Computed values

r2SCAN gives the (111) surface of SrAu3Ga4 (space group #123) a work function of 4.00 eV.